First-principles data

Within PET-OMAD-S (machine-learned potential), ordered Sc0.75Al0.25N (space group No. 166) is found to have a direction-averaged lattice contribution to the thermal conductivity at 300 K of 19.22 W/m·K, a phonon thermal conductivity perpendicular to the c-axis at 300 K of 20.73 W/m·K, a lattice thermal conductivity in the c direction at 300 K of 16.19 W/m·K and an orientation-averaged phonon thermal conductivity at 300 K for isotopically pure material of 19.22 W/m·K.
NbRuRhAl (space group No. 99) was studied in vdW-DF2, where its calculated E_gap equals 0.00 eV.
rocksalt silver chloride (at p = 6 GPa) was studied in GGA-PBEsol, where its lattice parameter along the a axis equals 5.297 Å, its crystal density equals 6.404 g/cm³, its mean nearest-neighbor separation equals 2.649 Å, its shortest Ag–neighbor distance in the first coordination shell equals 2.649 Å, its longest Ag bond length in the first coordination shell equals 2.649 Å and its volume strain εV equals -8.111 %. In experiments on AgCl (Fm-3m) at ambient pressure, the density is 5.56 g/cm³ (single crystal, 293 K). In experiments on AgCl (rock salt, Fm-3m) at ambient pressure, a = 5.545 Å (293 K).
WMoCSi (space group No. 156) was studied in AM05, where its N(E) within ~0.2 eV of EF equals 0.348 states/eV per atom, its avg. Fermi velocity vF equals 4.412 10⁵ m/s, its intraband plasma frequency ωp (isotropic average) equals 4.035 eV, its in-plane Drude plasma frequency equals 3.627 eV, its ħω_p,c equals 4.747 eV and its direction-averaged ρλ equals 15.19 10⁻¹⁶ Ω m².